Calculated properties

The (010) surface of GeSiO4 (P21/c) (8.7 Å film) was studied in r2SCAN, where its VBM depth below vacuum equals 8.88 eV. Within PBE, a KInTe$_2$(101) slab (#140) (film 5.7 angstroms in thickness) is found to have a VBM depth below vacuum of 4.48 eV. Within LDA, the (010) surface of SnSiO4 (Cmmm) (13.0 Å film) is found to have a VBM depth below vacuum of 7.62 eV. An isolated sheet of WMoTe$_4$ (#51) (3-layer-thick film) was studied in rVV10, where its VBM depth below vacuum equals 4.86 eV. An isolated sheet of V$_2$MoO$_8$ was studied in HSE06 (remark: doubtful), where its VBM depth below vacuum equals 9.48 eV. Within r2SCAN+D4, an isolated sheet of brucite MgH$_2$O$_2$ (1-layer-thick film) is found to have a VBM depth below vacuum of 4.82 eV. a wurtzite cadmium telluride(10$\bar{1}$0) slab (#186) (film 4.0 angstroms in thickness) was studied in LDA, where its VBM depth below vacuum equals 5.65 eV. In experiments on CdTe (F-43m), the ionisation energy is 5.8 eV. a SnGeSTe(010) slab (#8) (film 8.4 angstroms in thickness) was studied in PBE, where its VBM depth below vacuum equals 4.74 eV. A sheet of GeSb2Se2Te2 was studied in rVV10 (remark: doubtful), where its VBM depth below vacuum equals 5.98 eV. An isolated sheet of Bi$_2$Sb$_2$S$_3$Te$_3$ (#8) (2-layer-thick film) was studied in r2SCAN+rVV10 (remark: doubtful), where its VBM depth below vacuum equals 5.29 eV. Within r2SCAN, an isolated sheet of LuTlAsCl (#160) (2-layer-thick film) (remark: doubtful) is found to have a VBM depth below vacuum of 5.13 eV. A sheet of CaH2O2 (P-3m1) (2 layers) was studied in vdW-DF-cx, where its VBM depth below vacuum equals 4.88 eV. An isolated sheet of SnGeS$_2$Se$_2$ (#6) (2-layer-thick film) was studied in r2SCAN+D3(BJ) (remark: doubtful), where its VBM depth below vacuum equals 6.45 eV. Within PBEsol, a (100) film of GaAlN2 (about 10 Å thick ({11-20} on the underlying hexagonal axes)) is found to have a VBM depth below vacuum of 5.88 eV. Within r2SCAN, the (110) surface of Li$_2$VO$_2$F (lithium vanadium oxyfluoride) (#12) (film 7.9 angstroms in thickness) is found to have a VBM depth below vacuum of 3.20 eV. Within PBEsol, a β-gallium oxide(001) slab (#12) (film 16.9 angstroms in thickness) is found to have a VBM depth below vacuum of 6.82 eV. Within HSE06@PBE, a beta-GaAlO$_3$(100) slab (film 17.3 angstroms in thickness) is found to have a VBM depth below vacuum of 8.10 eV. The (11$\bar{2}$0) surface of ZnGeN$_2$ (zinc germanium nitride) (#160) (film 8.1 angstroms in thickness) was studied in BLYP, where its VBM depth below vacuum equals 5.21 eV. Within PBE, a MgZnHF$_3$(110) slab (#63) (film 13.5 angstroms in thickness) is found to have a VBM depth below vacuum of 7.70 eV. Within HSE06, an isolated sheet of TlGaGe$_2$Te$_2$ (#160) (1-layer-thick film) (remark: doubtful) is found to have a VBM depth below vacuum of 4.79 eV. Within PBE, the (110) surface of Pb2SSe (P4/mmm) (6.0 Å film) is found to have a VBM depth below vacuum of 4.29 eV. Within LDA, an isolated sheet of SnBiSbS$_4$ (#160) (1-layer-thick film) (remark: doubtful) is found to have a VBM depth below vacuum of 6.00 eV. a cinnabar mercury telluride(10$\bar{1}$0) slab (film 13.7 angstroms in thickness) was studied in PBE, where its VBM depth below vacuum equals 4.79 eV. In experiments on HgTe (F-43m), the ionisation energy is 5.5 eV (photoelectric threshold). The (11-20) surface of wurtzite AlP (P63mc) (9.7 Å film) was studied in LDA, where its VBM depth below vacuum equals 5.96 eV. a chalcopyrite silver gallium selenide(110) slab (film 8.4 angstroms in thickness) was studied in LDA, where its VBM depth below vacuum equals 5.73 eV. an InGaAlP$_3$(11$\bar{2}$0) slab (#156) (film 4.0 angstroms in thickness) was studied in WC, where its VBM depth below vacuum equals 5.64 eV. Within PBE+D3, a β-NaFeO2-type magnesium silicon nitride(100) slab (film 5.3 angstroms in thickness) is found to have a VBM depth below vacuum of 4.92 eV. An isolated sheet of WMoSe$_4$ (#59) (2-layer-thick film) was studied in LDA, where its VBM depth below vacuum equals 5.31 eV. A sheet of GeH (P-3m1) (1 layer) was studied in rev-vdW-DF2, where its VBM depth below vacuum equals 5.06 eV. The (010) surface of monoclinic ZrO2 (P21/c) (10.5 Å film) was studied in rev-vdW-DF2, where its VBM depth below vacuum equals 3.93 eV. Within r2SCAN, the (100) surface of Sc3AlN4 (I4/mmm) (4.4 Å film) is found to have a VBM depth below vacuum of 3.56 eV. The (11$\bar{2}$0) surface of ZnSiN$_2$ (zinc silicon nitride) (#160) (film 7.7 angstroms in thickness) was studied in PW91, where its VBM depth below vacuum equals 5.42 eV.